CH3OH(a) → CH3(a) + OH(a) on oxygen-precovered ruthenium (0001) at 5.9 O nm⁻², supercell area of 1.02 nm² by r²SCAN+rVV10//rev-vdW-DF2 (remark: not checked against measurements) -> ΔE of reaction with adsorbates at infinite separation 0.02 eV
vacancy-compensated Be-doped HfO2 in the antipolar Pbca structure, 3.12% Be on cation sites, 1.56% V_O on O sites, epitaxially strained to the (111) plane of the polar phase at 0% biaxial strain, in its own lowest-energy orientation, single Hf31BeO63 SQS by HSE06 on r²SCAN+rVV10 geometries (remark: not checked against measurements) -> theoretical electronic band gap (counting any defect levels) 5.30 eV
the reaction Si2Cl6* → SiCl2SiCl3* + Cl* on Ni-terminated δ-Ni2Si(100) (axes b < a < c) precovered with 1.9 PF3 per nm², 1.05 nm² cell by harmonic transition-state theory on optB88-vdW//rev-vdW-DF2 (remark: the same calculation in rev-vdW-DF2 missed its lab check on clean surfaces' barriers; any barrier to entering the layer is left out; may be too fast, as any rise to the separated fragments isn't counted) -> log10 of the reactive uptake coefficient at 300 °C, excluding site blocking by the layer 0.0
Si(OH)3–OSi(OH)3 + H2O (aqueous Si–O cleavage, SiO2 cluster model), microsolvated by 6 additional waters, in pure water, associative channel by PBE0-D3(BJ)/SMD//B3LYP-D4 (remark: this method missed its lab check; the change with temperature is unreliable) -> log10(k_Eyring/s⁻¹) per bond at 80 °C in pure water 0.7, log10(k_Eyring/s⁻¹) per bond at 160 °C in pure water 1.8
MgAl2O4 spinel (space group Fd-3m, cubic), Pb_Al center by G0W0 from r²SCAN + r²SCAN relaxation energies (remark: spin-orbit coupling matters here, and is left out; a charge may not be stable; the host's gap may be too narrow; not converged with the cell's size; not checked against measurements) -> charge-state transition level (+1/0) referenced to the VBM 4.67 eV, acceptor ionization energy (0/-1) 4.67 eV
H-terminated Ge(111) with one H per top-layer Ge atom, etch step (*Ge)3Ge(NH2) + HCl(g) → (*Ge)2GeCl(NH2) + *GeH (HCl breaking the Ge-Ge back bond), 1.25 nm² supercell by transition-state theory on rev-vdW-DF2//r²SCAN+rVV10 (remark: r2SCAN+rVV10 missed its lab check on barriers; a higher saddle may lie on the way) -> log10(rate/s⁻¹) per free site, from the gas at 1 Torr and 25 °C -17.9, log10(rate/s⁻¹) per free site, from the gas at 1 Torr and 250 °C -9.1, log10(rate/s⁻¹) per free site, from the gas at 1 Torr and 600 °C -4.4, log10 k (k in s⁻¹) at 25 °C, starting from the adsorbed state -16.7, log10 k (k in s⁻¹) at 250 °C, starting from the adsorbed state -3.9, log10 k (k in s⁻¹) at 600 °C, starting from the adsorbed state 3.0
the transition state of the gas-phase protolysis TaH2Cp2F + HF → TaHCp2F2 + H2, singlet path by ωB97X-D3(BJ) -> incipient H–H bond length 0.91 angstrom, H-H Mayer bond order (forming bond) 0.52
Sb atom dissolved interstitially in amorphous Mo2C, initial guess: largest voids, structure relaxed, mean across sites by r²SCAN (remark: a learned potential made the glass) -> Bader effective charge of Sb at its stable site, positive for electron loss -0.21 e, volume of the Bader basin of Sb at its resting site 19.2 Å³, μ(Sb) at the equilibrium site 0 μ_B, separation of the antimony atom from its closest neighbor in the relaxed state 2.48 angstrom
Al,Cl-codoped polar orthorhombic ZrO2 (Pca2₁) with Al on 6.25% of cation sites and Cl on 3.12% of anion sites, zero stress, single Zr30Al2O62Cl2 SQS, lowest-energy unconstrained switching path found, 32 f.u. reversed by r²SCAN (remark: not checked against measurements) -> polarisation switching barrier 61.5 meV per formula unit
2H-AlN, Y_Al–Zn_Al pair, charge -1, atom: Zn with 4 N at 2.01 to 2.02 Å, part of the defect by PBEsol ΔSCF on r²SCAN geometries (remark: such values missed their lab check, which had only other elements) -> ΔEB(Zn 2p) relative to Zn_Al (q = -1) 0.09 eV
WC (space group P-6m2, hexagonal), Ga diffusion by exchange with a vacancy, substituting for W, as a complex with a vacant W site by RPBE on r²SCAN geometries (remark: not checked against measurements) -> solute–vacancy binding energy (positive = attractive) 0.64 eV
monoclinic ZrO2 (space group P21/c), C on O's site next to Ti on Zr's site, charge +1, spin 1/2, on the O site with 3 Zr at a mean 2.09 Å, about C1 symmetry, nucleus: O with 3 Zr at 2.04 to 2.15 Å, 2.85 Å from the atom with the most spin by r²SCAN on HSE06 geometries (remark: this charge is never the stable one) -> CQ(¹⁷O) 0.57 MHz, spin density integrated over the atom's Voronoi cell 0.033 electrons
TiSi2 (space group Cmcm, orthorhombic), Cd impurity, chemical potentials bounded by the elemental phases or spontaneous vacancy formation, competing compounds not considered by optB86b-vdW on r²SCAN geometries (remark: not checked against measurements) -> equilibrium Ea for interstitial diffusion from the ground-state site, Ti-rich 6.47 eV, equilibrium Ea for interstitial diffusion from the ground-state site, Si-rich 5.62 eV
α-cristobalite SiO2(101) with a single-silanol surface concentration of 4.9 × 10¹⁴ cm⁻², reaction O-InEt2* + H2O → O-InEt(OH)* + C2H6 (co-reactant's ligand exchange; following O-H* + InEt3 → O-InEt2* + C2H6; the grafted In is bonded to one O and one OH of the surface), cell area 1.63 nm² by r²SCAN+rVV10 -> d_In–O (newly formed bond, final state) 1.99 angstrom, d_H–O (newly formed bond, final state) 1.00 angstrom
N2H4* → NH2NH* + H* step on the (211) facet of Rh precovered with 1.7 hfac per nm², 1.78 nm² cell, hfac: hexafluoroacetylacetonate by optB88-vdW//rev-vdW-DF2 (remark: the same calculation in rev-vdW-DF2 missed its lab check on clean surfaces' barriers; the layer has a lower arrangement that the search missed; the barrier may be too high, as the path starts above the reactants' lowest state; the layer rearranges into a higher form than its reference, and a lower one may exist; the search may have missed a lower arrangement of the layer; the clean surface's cell may differ in width) -> ETS(covered) − ETS(clean), both relative to the gas phase -0.01 eV
WOCl4* dissociation to WOCl3* + Cl* on the (112) face of Si-terminated tetragonal WSi2 carrying 3.2 N(CH3)2 per nm², supercell area of 1.24 nm² by harmonic transition-state theory on r²SCAN+rVV10//rev-vdW-DF2 (remark: the same calculation in rev-vdW-DF2 missed its lab check on clean surfaces' barriers; the layer rearranges into a higher form than its reference, and a lower one may exist; any barrier to entering the layer is left out; may be too fast, as any rise to the separated fragments isn't counted) -> log10 of the reactive uptake coefficient at 300 °C, excluding site blocking by the layer 0.0